Computed values

## karrooite (MgTi2O5) (Cmcm), (001) surface, 5.1 Å film
SevenNet-l3i5 (machine-learned potential) results
surface energy: 1.11 J/m²

## WMoTe4 (P-6m2), neutral W vacancy, 24-atom cell, from the pure elements
PET-OMAD-S (machine-learned potential) results
remark: doubtful: it includes the strain energy of another functional's geometry
formation energy: 2.20 eV